{"compound": "MnFe5", "space_group": "Amm2", "method": "r2SCAN meta-GGA", "largest atom-resolved magnetic moment [Bohr magnetons]": 3.54, "saturation magnetisation μ_0M_s [T]": 2.73, "abs((N_↑ − N_↓)/(N_↑ + N_↓)) at E_F [%]": 61, "energy change from FM to the most stable non-FM ordering [meV per magnetic atom]": 25}
{"compound": "ZnBeSn2N4", "space_group": "I-4, No. 82", "method": "r2SCAN meta-GGA", "bulk modulus K [GPa]": 160}
{"compound": "Ba6Y2Ga4O15", "space_group": "P2/c", "method": "r2SCAN meta-GGA", "theoretical band gap [eV]": 4.35}
{"compound": "V2FeB2", "space_group": "P4/mbm, No. 127", "method": "r2SCAN meta-GGA", "ΔH_f [eV per atom]": -0.69}
{"compound": "HfFe4Al8", "space_group": "I4/mmm, No. 139", "method": "r2SCAN meta-GGA", "ΔH_f [eV per atom]": -0.36}
{"compound": "Ba2Sr(CO3)3", "space_group": "P6_3mc, No. 186", "method": "r2SCAN meta-GGA", "net spin moment [μB per atom]": 0.00}
{"compound": "BaSrNBr", "space_group": "R3m", "system": "(10-11) surface", "method": "r2SCAN meta-GGA", "specific surface energy [J m⁻²]": 0.49}
{"compound": "Hf2ZrN4", "space_group": "Cmcm, No. 63", "method": "r2SCAN meta-GGA", "bulk modulus K [GPa]": 246}
{"compound": "C17H17O2N", "space_group": "P-1, No. 2", "method": "HSE06 hybrid DFT", "theoretical smallest direct gap [eV]": 3.91}
{"compound": "Gd3GaO6", "space_group": "Cmc2_1, No. 36", "system": "transition: Néel", "method": "r2SCAN linear response", "Curie-Weiss temperature from linear response [K]": -17}
{"compound": "K2PdAs2", "space_group": "Cmcm, No. 63", "method": "r2SCAN meta-GGA", "bulk modulus K [GPa]": 23}
{"compound": "KZnSb", "space_group": "P63/mmc", "method": "r2SCAN meta-GGA", "bulk modulus K [GPa]": 29}
{"compound": "SrTi2Nb2O6", "space_group": "P4/mmm", "method": "r2SCAN meta-GGA", "ΔH_f [eV per atom]": -2.87}
{"compound": "C22H4O2F8", "space_group": "P-1", "method": "HSE06+D3", "theoretical smallest direct gap [eV]": 2.90, "ρ [g/cm³]": 1.90, "decomposition energy ΔE_d (compound minus competing phases) [meV per atom]": 306}
{"compound": "Ba2CoO4", "space_group": "Pnma, No. 62", "method": "r2SCAN+U", "ΔH_f [eV per atom]": -2.26}
{"compound": "MgHf2", "space_group": "P63/mmc", "method": "r2SCAN meta-GGA", "theoretical band gap [eV]": 0.00}
{"compound": "VFe3Si2(11-20) slab", "space_group": "P-3m1, No. 164", "method": "r2SCAN meta-GGA", "E_vac − E_F [eV]": 4.60}
{"compound": "C3N3Cl3 (trichlorotriazine)", "space_group": "C2/c, No. 15", "method": "r2SCAN+D4", "lattice energy U_L [kJ/mol]": 76.6}
{"compound": "Ca2Al7", "space_group": "C2/m", "method": "r2SCAN meta-GGA", "theoretical band gap [eV]": 0.00}
{"compound": "CeNd2Os2", "space_group": "Immm, No. 71", "method": "r2SCAN meta-GGA", "bulk modulus K [GPa]": 96}
{"compound": "Mg2BN2Br", "space_group": "C2/c, No. 15", "method": "r2SCAN meta-GGA", "net spin moment [μB per atom]": 0.00}
{"compound": "Pd6Zn2B", "space_group": "Fm-3m, No. 225", "method": "r2SCAN meta-GGA", "volume per atom [Å^3/atom]": 14.0}
{"compound": "ZnGaAlO4", "space_group": "Imma, No. 74", "method": "G₀W₀@r2SCAN", "theoretical smallest vertical QP gap minus fundamental QP gap (G₀W₀ without e–h interaction) [eV]": 0.12}
{"compound": "GeI2Cl2", "space_group": "C2/c", "system": "(11-2) surface", "method": "r2SCAN+rVV10", "remark": "perhaps lowered by a distortion", "specific surface energy [J m⁻²]": 0.10}
{"compound": "PtIn2", "space_group": "Fm-3m", "method": "r2SCAN meta-GGA", "relative energy E_rel of the rutile-type polymorph [meV per atom]": 182}
{"compound": "CeTiGe", "space_group": "I4/mmm, No. 139", "method": "the RPA on the volume (on r2SCAN's orbitals)", "RPA atomic volume [Å^3/atom]": 22.58}
{"compound": "Zr8Co2N", "space_group": "C2/m", "method": "r2SCAN meta-GGA", "bulk modulus K [GPa]": 114}
{"compound": "Na2O", "space_group": "Fm-3m", "method": "HSE06 hybrid DFT", "theoretical band gap [eV]": 3.50}
{"compound": "Sc4AsS3", "space_group": "R-3m, No. 166", "method": "r2SCAN meta-GGA", "volume per atom [Å^3/atom]": 18.4}
{"compound": "KNa2YI6(10-14) slab", "space_group": "R3, No. 146", "method": "r2SCAN+rVV10", "specific surface energy [J m⁻²]": 0.24}
{"compound": "Cr2IrAl2B2", "space_group": "Cmmm, No. 65", "method": "r2SCAN meta-GGA", "remark": "the magnetic order is undecided", "largest atom-resolved magnetic moment [Bohr magnetons]": 0.42, "saturation magnetisation μ_0M_s [T]": 0.13, "abs((N_↑ − N_↓)/(N_↑ + N_↓)) at E_F [%]": 41, "energy change from FM to the most stable non-FM ordering [meV per magnetic atom]": 1}
{"compound": "Ti3SnO", "space_group": "Cmcm, No. 63", "method": "r2SCAN meta-GGA", "bulk modulus K [GPa]": 146}